surface reaction SiHI₃(a) → SiHI₂(a) + I(a) on the Si termination of HfSi(210) (unit cell axes b < c < a) / RPBE//rev-vdW-DF2 (remark: not checked against measurements; an adsorbate has partly split) / reaction energy relative to isolated adsorbed species, without coadsorbate interactions -1.04 eV
YF₃ (010) with one YF₃ unit added, reaction Y(CH3)* + F* + Al(CH3)3(g) → Y(CH3)2* + AlF(CH3)2(g) at the added Y atom (originally bonded to 6 F), 1.66 nm² supercell / rev-vdW-DF2//r²SCAN+rVV10 (remark: not checked against measurements) / reaction energy ΔE for taking up the ligand 0.88 eV
a-Ga₂O₃, O atom (bonded to 3 Ga; 2.86 Å from the defect) at an O vacancy (charge 0; the missing O was bonded to 2 Ga; nearest metals Ga at 1.4 Å, Ga at 1.6 Å, Ga at 2.7 Å, Ga at 3.6 Å and Ga at 3.6 Å) / DFT (r2SCAN) (remark: such values missed their lab check; a learned potential made the glass) / C_Q(¹⁷O) 6.53 MHz / quadrupolar asymmetry parameter η_Q 0.42
Mo at the Ru(0001)/N-terminated wurtzite AlN(000-1) coincidence interface, 1 solute per 0.76 nm², 4:3 surface unit cell match, twist angle 30°, AlN strain 0.5% and 0.5% / DFT (r2SCAN) (remark: not checked against measurements; an idealized interface, with no sites tried inside the AlN) / solute free-surface segregation energy, Ru fracture surface vs bulk Ru substitutional site (negative if favourable) -0.33 eV